Simulation summary

Compound; Symmetry; Functional; d_NN(Pd–In) [Å]
PdIn4; I4/mmm; r²SCAN; 2.76